Computed values

| Compound | Symmetry | Case | Functional | Remark | Result |
|---|---|---|---|---|---|
| InGaZnO4 | P2/m | Al on Ga's site next to interstitial F, Ga and Zn ordered in rows, charge +2, spin 3/2, about C1 symmetry, nucleus: In with 6 O at 2.13 to 2.27 Å, 3.31 Å from the atom with the most spin | r2SCAN on HSE06 geometries | - | net spin on the atom (in its Voronoi cell) -0.001 electrons |
| baddeleyite-type HfO2 | - | lanthanum at the hafnium position, charge +1, spin 1, about C1 symmetry, nucleus: Hf with 7 O at 2.00 to 2.31 Å, 2.11 Å from the atom with the most spin | DD-PBE0 on HSE06 geometries | a lower, rearranged state exists | net spin on the atom (in its Voronoi cell) -0.013 electrons |
| β-Si3N4 | P6_3/m, #176 | carbon–phosphorus complex (C_{Si}–P_{Si}), charge 0, spin 1/2, about C1 symmetry, nucleus: P with 4 N at 1.54 to 1.69 Å, part of the defect, 3.36 Å from the atom with the most spin | r2SCAN on HSE06 geometries | - | net spin on the atom (in its Voronoi cell) 0.005 electrons |
| diamond cubic Si | Fd-3m | Pt on Si's site, charge -1, spin 1/2, about C1 symmetry, nucleus: Si with 1 Pt at 2.31 Å and 3 Si at 2.31 to 2.41 Å, 2.31 Å from the atom with the most spin | DD-PBE0 on HSE06 geometries | not the lowest state that a search found; the ground state is unsure | net spin on the atom (in its Voronoi cell) 0.009 electrons |
| 4H-SiC | - | yttrium at the silicon position, 4H polytype, charge 0, spin 1/2, on the quasi-cubic site of Si, about Cs symmetry, nucleus: C with 4 Si at 1.86 to 1.90 Å, 2.72 Å from the atom with the most spin, mean of 2 alike | r2SCAN on HSE06 geometries | - | net spin on the atom (in its Voronoi cell) 0.059 electrons |
| HfSiO4 | I41/amd | N on O's site next to a vacancy of O, charge +2, spin 1/2, about Cs symmetry, nucleus: Si with 3 O at 1.63 Å and 1 N at 1.77 Å, 1.77 Å from the atom with the most spin | DD-PBE0 on HSE06 geometries | - | net spin on the atom (in its Voronoi cell) 0.013 electrons |
| zinc-blende SiGe | F-43m | interstitial C, an ordered alloy, charge +1, spin 1/2, about C2v symmetry, nucleus: Ge with 4 Si at 2.38 to 2.40 Å, 3.33 Å from the atom with the most spin, mean of 4 alike | r2SCAN on HSE06 geometries | sensitive to the k-mesh | net spin on the atom (in its Voronoi cell) 0.037 electrons |
| hexagonal La2O3 | - | vacancy–hydrogen complex (V_{O}–H_{i}), charge -2, spin 3/2, on the O site with 4 La at a mean 2.39 Å, about C3v symmetry, nucleus: La with 7 O at 2.35 to 2.86 Å and 1 H at 2.44 Å, 6.07 Å from the atom with the most spin | HSE06 | the ground state is unsure | net spin on the atom (in its Voronoi cell) 0.017 electrons; net s spin on the atom (in its PAW sphere) 0.001 electrons; net p spin on the atom (in its PAW sphere) 0.002 electrons; net d spin on the atom (in its PAW sphere) 0.009 electrons; net f spin on the atom (in its PAW sphere) 0.003 electrons |
| α-quartz SiO2 | P3_221, #154 | copper at the silicon position, charge -1, spin 1, about C2 symmetry, nucleus: Cu with 4 O at 1.81 to 1.82 Å, part of the defect and with the most spin | PBEsol on HSE06 geometries | - | net spin on the atom (in its Voronoi cell) 0.975 electrons |
| sapphire (Al2O3) | - | native oxygen interstitial, charge -1, spin 1/2, about C2 symmetry, nucleus: Al with 6 O at 1.86 to 1.99 Å, 2.78 Å from the atom with the most spin, mean of 2 alike | HSE06 | this charge is never the stable one | net spin on the atom (in its Voronoi cell) -0.001 electrons |
| InP | - | indium–phosphorus divacancy (V_{In}–V_{P}), charge +1, spin 1/2, about Cs symmetry, nucleus: In with 4 P at 2.54 to 2.57 Å, 2.56 Å from the atom with the most spin | HSE06 | - | net spin on the atom (in its Voronoi cell) 0.001 electrons; net s spin on the atom (in its PAW sphere) -0.004 electrons; net p spin on the atom (in its PAW sphere) -0.007 electrons; net d spin on the atom (in its PAW sphere) 0.009 electrons |
| cubic diamond (C) | - | substitutional arsenic dopant, charge 0, spin 1/2, about C3v symmetry, nucleus: C with 4 C at 1.52 to 1.56 Å, 2.55 Å from the atom with the most spin, mean of 3 alike | r2SCAN on HSE06 geometries | the cell is far too small for this state | net spin on the atom (in its Voronoi cell) 0.015 electrons |
| antiferrodistortive SrTiO3 | - | copper at the titanium position, charge -1, spin 1, about C1 symmetry, nucleus: Ti with 6 O at 1.91 to 2.01 Å, 3.9 Å from the atom with the most spin, mean of 3 alike | HSE06 | some of the distortion may be the host's own | net spin on the atom (in its Voronoi cell) 0.013 electrons; net s spin on the atom (in its PAW sphere) 0.002 electrons; net p spin on the atom (in its PAW sphere) 0.006 electrons; net d spin on the atom (in its PAW sphere) 0.010 electrons |
| Si2N2O | Cmc21 | Cu on Si's site, charge -2, spin 1/2, about C1 symmetry, nucleus: Si with 1 O at 1.64 Å and 3 N at 1.65 to 1.74 Å, 2.93 Å from the atom with the most spin | r2SCAN on HSE06 geometries | - | net spin on the atom (in its Voronoi cell) 0.004 electrons |
| ordered Hf0.5Zr0.5O2 | Pc, #7 | nitrogen–vacancy complex (N_{O}–V_{O}), polar orthorhombic phase, Hf and Zr in alternate (001) planes, charge 0, spin 1/2, on the O site with 1 Hf and 2 Zr at a mean 2.11 Å and the O site with 2 Hf and 2 Zr at a mean 2.19 Å, about C1 symmetry, nucleus: Hf with 6 O at 2.06 to 2.27 Å and 1 N at 2.15 Å, 6.1 Å from the atom with the most spin | HSE06 | - | net spin on the atom (in its Voronoi cell) 0.009 electrons; net s spin on the atom (in its PAW sphere) 0.001 electrons; net p spin on the atom (in its PAW sphere) 0.001 electrons; net d spin on the atom (in its PAW sphere) 0.008 electrons |